Simulation summary

formula, symmetry, case, method, computed bandgap [eV]
Rb2AuGaCl6, "Fm-3m, #225", -, HSEsol, 0.55
CdSO4, "I41/amd, #141", -, DFT-HSE06, 5.44
PtGeAs, P213, -, DFT-r2SCAN, 0.00
Nb2Te2ICl5, "P2, #3", -, DFT-HSE06, 1.67
Tl2LaBr5, "Pnma, #62", -, DFT-HSE06, 3.86
Lu2Mn2Se5, "C2/m, #12", -, DFT-HSE06, 1.99
NbMn6Al2Ge4, P6/mmm, -, DFT-r2SCAN, 0.00
LaNi4Al, P-6m2, -, DFT-r2SCAN, 0.00
RbSn2F5, P21/m, -, DFT-HSE06, 4.17
Li5PO, "Cmc21, #36", -, r2SCAN+rVV10, 2.16
Cs4ZrSe4, P-421c, no spin, DFT-PBE, 2.59
PbPdF6, "R-3, #148", -, DFT-HSE06, 3.45